DFT results

Calculations on ZrTi3O8 in P-4m2 (-0.75% uniaxial strain along [110]) with rigid-ion Morse (force field) yield an E(ε) − E(0) of 0.462 meV/atom and a uniaxial stress (tension positive) of -1.615 GPa.
Calculations on Hf4C3N in Cmmm, no. 65 (uniaxial strain ε = +1.5% along [100]) with PET-OMAD-S (machine-learned potential) yield an E(ε) − E(0) of 3.135 meV/atom and a uniaxial stress (tension positive) of 5.554 GPa.
Calculations on Zr2Al4C5 in R-3m, no. 166 (ε_biax = -0.75% in the (0001) plane) with PET-MAD-S 1.6 (machine-learned potential) yield an E(ε) − E(0) of 1.944 meV/atom and an average in-plane normal stress (+ tensile, − compressive) of -3.492 GPa.
With GGA-PBE, we obtain for theta-Al2O3 in C2/m (+2% biaxial strain in the (001) plane) an E(ε) − E(0) of 9.258 meV/atom and an average in-plane normal stress (+ tensile, − compressive) of 7.575 GPa.
Calculations on SnZnCu2Se4 in I-42m, no. 121 (ε_biax = +1% in the (100) plane) with HSEsol (remark: doubtful: it includes the strain energy of another functional's geometry) yield an E(ε) − E(0) of 4.912 meV/atom.
With GGA-PBE, we obtain for rhombohedral Al4C3 in R-3m, no. 166 (uniaxial [0001] strain of +2%, laterally clamped) an E(ε) − E(0) of 4.837 meV/atom and a uniaxial stress (tension positive) of 6.634 GPa.
Calculations on ZnAl in R-3m (+1% biaxial strain in the (0001) plane) with PET-OMAD-S (machine-learned potential) yield an E(ε) − E(0) of 0.611 meV/atom and an average in-plane normal stress (+ tensile, − compressive) of 0.558 GPa.
Calculations on SnGeS4 in P-3m1 (+1.12% shear strain between [11-20] and [0001]) with rev-vdW-DF2 yield an E(ε) − E(0) of 0.078 meV/atom and a τ_shear of 0.115 GPa.
With GGA-PBE, we obtain for a sheet of AsSbSeTe2 (+3% biaxial strain in its plane) an E(ε) − E(0) of 13.23 meV/atom and an avg. in-plane σ2D (tension > 0) of 2.379 N/m.
With vdW-DF2, we obtain for OsTiP in P-62m, no. 189 (ε_biax = -1% in the (10-10) plane) an E(ε) − E(0) of 3.070 meV/atom and an average in-plane normal stress (+ tensile, − compressive) of -3.443 GPa.
With PBE+D3, we obtain for ordered BaHg0.5Zn0.5O2 in P4/mmm, no. 123 (ε_biax = +1% in the (001) plane) an E(ε) − E(0) of 1.946 meV/atom and an average in-plane normal stress (+ tensile, − compressive) of 1.585 GPa.
With GGA-PBEsol, we obtain for ordered Sc0.4In0.2Al0.4N in I4/mmm, no. 139 (uniaxial strain ε = +2% along [001]) an E(ε) − E(0) of 3.323 meV/atom and a uniaxial stress (tension positive) of 5.024 GPa.
Calculations on ordered Ga0.5Al0.5Bi in P-4m2, no. 115 (uniaxial strain ε = +2% along [001]) with LDA yield an E(ε) − E(0) of 1.813 meV/atom and a uniaxial stress (tension positive) of 0.986 GPa.
Calculations on ordered In0.5Ga0.5Se0.5Te0.5 in R3m, no. 160 (ε_biax = -2.4% in the (0001) plane) with PET-OMat-S+D3(BJ) (machine-learned potential) yield an E(ε) − E(0) of 8.929 meV/atom and an average in-plane normal stress (+ tensile, − compressive) of -2.119 GPa.
With GGA-PBEsol, we obtain for Ge2Sb2Se2Te3 in Cm, no. 8 (ε_biax = -2.4% in the (001) plane) an E(ε) − E(0) of 12.13 meV/atom and an average in-plane normal stress (+ tensile, − compressive) of -2.930 GPa.
Calculations on In3Ga2P2As3 in R3m (+1% biaxial strain in the (0001) plane) with WC yield an E(ε) − E(0) of 1.941 meV/atom and an average in-plane normal stress (+ tensile, − compressive) of 1.227 GPa.
Calculations on ordered In0.5Ga0.5P0.5As0.5 in P3m1, no. 156 ([1-100], [11-20] shear strain component = +1.8%) with GGA-PBE yield an E(ε) − E(0) of 0.733 meV/atom and a τ_shear of 0.548 GPa.
Calculations on Ta2O5 in Cmmm, no. 65 (ε_biax = -3% in the (001) plane) with GGA-PBE yield an E(ε) − E(0) of 50.28 meV/atom and an average in-plane normal stress (+ tensile, − compressive) of -20.09 GPa.
With rev-vdW-DF2, we obtain for zinc-blende GaAs in F-43m, no. 216 (+2% equibiaxial strain in (001), other strain components zero) an E(ε) − E(0) of 7.674 meV/atom and an average in-plane normal stress (+ tensile, − compressive) of 2.553 GPa.
With GGA-PBE, we obtain for a nanosheet of ordered WS0.5Se1.5 (in-plane strain: -0.5%, biaxial) an E(ε) − E(0) of 0.889 meV/atom and an avg. in-plane σ2D (tension > 0) of -0.772 N/m.
With PW91, we obtain for TaAs2 in C2/m, no. 12 (+1.6% equibiaxial strain in (010), other strain components zero) an E(ε) − E(0) of 9.896 meV/atom and an average in-plane normal stress (+ tensile, − compressive) of 5.180 GPa.
With GGA-PBEsol, we obtain for kesterite SnZnCu2S4 (+2% equibiaxial strain in (001), other strain components zero) an E(ε) − E(0) of 7.415 meV/atom and an average in-plane normal stress (+ tensile, − compressive) of 3.117 GPa.
With SevenNet-l3i5 (machine-learned potential), we obtain for ordered Mg0.5Zn0.5Sc2O4 in F-43m, no. 216 (uniaxial strain ε = +1.2% along [001]) an E(ε) − E(0) of 0.762 meV/atom and a uniaxial stress (tension positive) of 1.680 GPa.
With Stillinger-Weber (force field), we obtain for Cd7S5Se2 in I-4m2 (+3.38% shear strain between [001] and [110]) an E(ε) − E(0) of 3.936 meV/atom and a τ_shear of 1.458 GPa.
With r²SCAN+D3(BJ), we obtain for NbIr2BiS8 in Pmn21, no. 31 (+2% equibiaxial strain in (001), other strain components zero) an E(ε) − E(0) of 10.79 meV/atom and an average in-plane normal stress (+ tensile, − compressive) of 4.028 GPa.
With PBEsol0, we obtain for AlScGa4In2Se12 in P1, no. 1 (ε_biax = +1.5% in the (010) plane) (remark: doubtful: it includes the strain energy of another functional's geometry) an E(ε) − E(0) of 2.974 meV/atom.
With GFN1-xTB (tight binding), we obtain for ordered Ga0.5Al0.5P in P3m1, no. 156 (+2.4% equibiaxial strain in (11-20), other strain components zero) an E(ε) − E(0) of 12.54 meV/atom and an average in-plane normal stress (+ tensile, − compressive) of 3.619 GPa.
Calculations on wurtzite AlN in P63mc, no. 186 (+3% equibiaxial strain in (0001), other strain components zero) with MEAM (force field) yield an E(ε) − E(0) of 28.36 meV/atom and an average in-plane normal stress (+ tensile, − compressive) of 13.44 GPa.
Calculations on ordered W0.25Mo0.75 in P4/mmm, no. 123 (ε_biax = +1.5% in the (001) plane) with EAM (force field) yield an E(ε) − E(0) of 11.46 meV/atom and an average in-plane normal stress (+ tensile, − compressive) of 7.659 GPa.
Calculations on SnS2 in Fd-3m (+1% uniaxial strain along [110]) with PET-MAD-S 1.6 (machine-learned potential) yield an E(ε) − E(0) of 0.497 meV/atom and a uniaxial stress (tension positive) of 0.693 GPa.
Calculations on a nanosheet of Mo3S4Te2 (+1.6% uniaxial strain along the shortest lattice vector, other dimensions fixed) with MACE-MPA-0 (machine-learned potential) yield an E(ε) − E(0) of 2.590 meV/atom and a uniaxial stress (tension positive) of 1.611 N/m.
Calculations on ordered In0.75Ga0.25P in P-43m, no. 215 (ε_biax = -2.4% in the (111) plane) with SevenNet-l3i5 (machine-learned potential) yield an E(ε) − E(0) of 12.03 meV/atom and an average in-plane normal stress (+ tensile, − compressive) of -3.238 GPa.